r2SCAN-D4//ωB97X-D3(BJ) predicts that gaseous BMe2(NC4H8) (name: dimethyl(pyrrolidino)borane) (remark: not checked against measurements) has an adiabatic ionization energy of 7.86 eV.
ωB97M-V//ωB97X-D3(BJ) gives gaseous LaCpBr (name: bromo(cyclopentadienyl)lanthanum) (remark: not checked against measurements) an adiabatic ionization energy of 5.12 eV.
ωB97M-V//ωB97X-D3(BJ) gives gaseous ScPhCl (name: chloro(phenyl)scandium) (remark: not checked against measurements) an adiabatic ionization energy of 6.15 eV.
CCSD(T)//ωB97X-D3(BJ) predicts that gaseous CrF5 (name: chromium pentafluoride) (remark: not checked against measurements; a ground state's spin is unsure; this method's vertical and adiabatic electronic energies are in an impossible order, so at least one is poor) has an adiabatic ionization energy (the cation is in loosely held pieces) of 13.06 eV.
CCSD(T)//ωB97X-D3(BJ) predicts that gaseous AlCl2(NHtBu) (name: (tert-butylamido)dichloroaluminium) (remark: not checked against measurements) has an adiabatic ionization energy of 8.74 eV, an adiabatic electron affinity of 0.70 eV and an anion vertical detachment energy of 2.01 eV.
PBE0-D3(BJ)//ωB97X-D3(BJ) gives gaseous VCl3(NiPr2) (name: trichloro(diisopropylamido)vanadium) (remark: not checked against measurements; the double hybrid and the other functionals disagree; the ion is at best metastable) an adiabatic ionization energy of 8.05 eV.
CCSD(T)//ωB97X-D3(BJ) predicts that gaseous SnCl2(OiPr) (name: dichloro(isopropoxo)tin) (remark: not checked against measurements; the ion is at best metastable) has an adiabatic ionization energy of 8.05 eV.
CCSD(T)//ωB97X-D3(BJ) predicts that gaseous InBr3(SMe2) (name: tribromo(dimethyl sulfide)indium) (remark: not checked against measurements; DFT may falsely share the charge between the ion's pieces) has an adiabatic ionization energy (the cation is in loosely held pieces) of 9.16 eV.
r2SCAN-D4//ωB97X-D3(BJ) predicts that gaseous Cr(C2H4)(CO)4 (name: tetracarbonyl(ethylene)chromium) (remark: not checked against measurements; the double hybrid and the other functionals disagree; a ground state's spin is unsure; this method's vertical and adiabatic electronic energies are in an impossible order, so at least one is poor) has an adiabatic ionization energy of 8.07 eV.
ωB97M-V//ωB97X-D3(BJ) gives gaseous InMe(iPr-amd) (name: (N,N'-diisopropylacetamidinato)(methyl)indium) (remark: not checked against measurements) an adiabatic ionization energy of 5.25 eV.
PBE0-D3(BJ)//ωB97X-D3(BJ) predicts that gaseous P(iPr)3 (name: triisopropylphosphine) (remark: not checked against measurements) has an adiabatic ionization energy of 7.03 eV.
B2GP-PLYP-D3(BJ)//ωB97X-D3(BJ) gives gaseous ZnCl2 (name: zinc dichloride) (remark: not checked against measurements; this method's vertical and adiabatic electronic energies are in an impossible order, so at least one is poor) an adiabatic ionization energy of 11.69 eV.
r2SCAN-D4//ωB97X-D3(BJ) predicts that gaseous RhI4 (name: rhodium tetraiodide) (remark: not checked against measurements; a ground state's spin is unsure; this method's vertical and adiabatic electronic energies are in an impossible order, so at least one is poor) has an adiabatic ionization energy (the cation is rearranged) of 9.04 eV.
ωB97M-V//ωB97X-D3(BJ) gives gaseous TiCl2(dmae) (name: dichloro(2-dimethylaminoethoxo)titanium) (remark: not checked against measurements) an adiabatic ionization energy of 6.91 eV.
ωB97M-V//ωB97X-D3(BJ) predicts that gaseous V(NtBu)F3 (name: (tert-butylimido)trifluorovanadium) (remark: not checked against measurements; the double hybrid and the other functionals disagree; spin-contaminated; the ion is at best metastable) has an adiabatic ionization energy of 9.95 eV.